crystal  space group  functional  remark  mean bond length between the Ni site and its 12 nearest neighbours [Å]
Co3Cu2Ni  C2/m  GGA-PBEsol  -  2.470
monoclinic CoAg$_4$Ni$_3$  Pm, no. 6  GGA-PBEsol  doubtful  2.657
monoclinic Co$_2$Ag$_2$CuNi  C2/m, no. 12  GGA-PBEsol  -  2.645
NiFe8Pt3  P2/m  GGA-PBEsol  -  2.573
monoclinic MnCoNiAu$_6$  Cm, no. 8  r²SCAN  -  2.774
monoclinic Zr$_4$NiPt$_3$Ge$_4$  Pm, no. 6  r²SCAN  -  2.832
monoclinic Cu$_4$NiSn  C2, no. 5  r²SCAN  -  2.627
Ni3Ag2In  C2  GGA-PBEsol  -  2.699
monoclinic Fe$_2$CoNi$_3$  P2/m, no. 10  r²SCAN  -  2.497
monoclinic Mo$_5$Ni$_2$  C2/m, no. 12  r²SCAN  -  2.672
monoclinic Pt$_3$Ni$_4$Sn  C2/m, no. 12  r²SCAN  -  2.670
Ni8AgAu  P2/m  r²SCAN  -  2.558